DFT results

[GGA-PBEsol] Pt2PdNi3 (P3m1): bulk modulus = 237 GPa
[r²SCAN] orthorhombic Au₄CuGa (No. 65): elastic Debye temperature = 154.3 K
[HSE06+BSE] triclinic C₄H₅IN₂O (No. 2): binding energy of the lowest direct exciton = 1.809 eV, energy of the lowest bright exciton = 3.903 eV, refractive index at 589 nm with excitons = 1.866
[SevenNet-l3i5 (machine-learned potential)] Sr2ScAuO6 (Fm-3m): lowest optical phonon at the zone centre (negative if imaginary) = -134.6 cm⁻¹
[GGA-PBEsol] tetragonal SrCaZr₂O₆ (No. 123): mean electron effective mass = 0.49 electron masses
[vdW-DF-cx] InGe3O6H3 (R3m) (remark: doubtful: it includes the strain energy of another functional's geometry): formation energy = -0.99 eV per atom
[EV93] orthorhombic ZnGeP₂ (zinc germanium phosphide) (No. 39): onset of strong absorption (10 per μm) = 2.147 eV, reflectance at 589 nm = 36.05 %, refractive index at 589 nm = 3.955, extinction coefficient at 589 nm = 0.431, refractive index at 193 nm = 1.661, extinction coefficient at 193 nm = 2.693 [experiment: ZnGeP2 (chalcopyrite, I-42d): refractive index = 3.09]
[SG4] ZrNbGaC (P-6m2), P-6m2 order with 33% unlike pairs: theoretical band gap = 0.00 eV